Computed values

1. GaTi2 in P63/mmc: PBEsol (remark: without LO-TO splitting) top zone-centre optical mode 302 cm-1
2. SnSc2MgN4 in I-42m: r²SCAN (remark: without LO-TO splitting) top zone-centre optical mode 641 cm-1
3. In2CuPd3 in P4/mmm: HSE12s (remark: without LO-TO splitting) top zone-centre optical mode 173 cm-1
4. Ti2VSiC4 in P3m1, using the WTi2SiC4 cell parameters: PET-OMat-S (machine-learned potential) (remark: without LO-TO splitting) top zone-centre optical mode 727 cm-1
5. SrMgZn2 in R-3m, on the lattice of SrMgCu2: r²SCAN (remark: without LO-TO splitting) top zone-centre optical mode 319 cm-1
6. Al5Cu4Rh in P4/m: PBEsol (remark: without LO-TO splitting) top zone-centre optical mode 370 cm-1
7. Heusler InNi2Mg: PET-OMat-S (machine-learned potential) (remark: without LO-TO splitting) top zone-centre optical mode 275 cm-1
8. VPb2I6 in C2/m, on the lattice of VSn2I6: rVV10 (remark: without LO-TO splitting) top zone-centre optical mode 180 cm-1
9. Zn5HgMg2Se8 in P3m1, [11-20] axis strained uniaxially by +3%: HSE06 (remark: without LO-TO splitting) top zone-centre optical mode 330 cm-1
10. Sn4SSeTe2 in R-3m, 6 GPa: vdW-DF2 (remark: without LO-TO splitting) top zone-centre optical mode 196 cm-1
11. NaBaAgVSe4 in I-4: PET-OMat-S (machine-learned potential) (remark: without LO-TO splitting) top zone-centre optical mode 312 cm-1
12. ZnMg3S4 in R-3m: r2SCAN+D4 (remark: without LO-TO splitting) top zone-centre optical mode 400 cm-1
13. InAg2AlO4 in P-3m1: PBEsol (remark: without LO-TO splitting) top zone-centre optical mode 680 cm-1
14. Sn2Te2SeS in Pm: PET-OMat-S (machine-learned potential) (remark: without LO-TO splitting) top zone-centre optical mode 259 cm-1
15. Na2KP in Pmmn, biaxial ε_∥ = -0.75%, (001) plane: HSE06 (remark: without LO-TO splitting) top zone-centre optical mode 238 cm-1
16. CuFr5O2Po in P4/mmm, +1.5% axial strain along [110] at fixed cross-section: r²SCAN (remark: without LO-TO splitting) top zone-centre optical mode 599 cm-1
17. CoZrMg in Cmcm, 6 GPa: PBEsol (remark: without LO-TO splitting) top zone-centre optical mode 314 cm-1
18. SrAsH in P21/m, biaxial ε_∥ = +1.6%, (010) plane: PET-OMAD-S (machine-learned potential) (remark: without LO-TO splitting) top zone-centre optical mode 1887 cm-1
19. IrRu2W in P4/mmm: BEEF-vdW (remark: without LO-TO splitting) top zone-centre optical mode 185 cm-1
20. alpha-Ti in P63/mmc, +0.5% uniaxial strain along [11-20]: LDA (remark: without LO-TO splitting) top zone-centre optical mode 210 cm-1
21. Be2Sn2P3Sb in C2: r²SCAN (remark: without LO-TO splitting) top zone-centre optical mode 550 cm-1
22. ZnAu2GeS4 in I-42m, using the Ag2ZnGeS4 cell parameters: PET-MAD-S 1.6 (machine-learned potential) (remark: without LO-TO splitting) top zone-centre optical mode 322 cm-1
23. B2AsN in P-4m2, biaxial ε_∥ = +0.5%, (001) plane: LDA (remark: without LO-TO splitting) top zone-centre optical mode 845 cm-1
24. GaIn3AsPSb2 in Cm, biaxial ε_∥ = -1%, (001) plane: PET-OMAD-S (machine-learned potential) (remark: without LO-TO splitting) top zone-centre optical mode 332 cm-1